First-principles data

- bare Mo(110) slab, surface Mo atom (bonded to H and 10 Mo, and to C and Hf of the adsorbate; 0.1 Å above the adsorbate-free surface's top heavy atom; one of 2 alike) beside reacted HfCp2Me2 (split into C11H13Hf (on Mo) and CH3 (on Mo)), surface coverage 0.89 nm⁻²: r2SCAN ΔSCF on r2SCAN+rVV10 geometries (remark: its lab check passed, but had no case like this; other products may be lower) EB(Mo 3d5/2) (EF = 0, calibrated to one experimental line) 227.72 eV, Mo 3d5/2 core-level shift with respect to the substrate line -0.18 eV, initial-state Mo 3d5/2 chemical shift referenced to the substrate signal -0.03 eV, ΔBE_final(Mo 3d5/2) vs. substrate peak -0.15 eV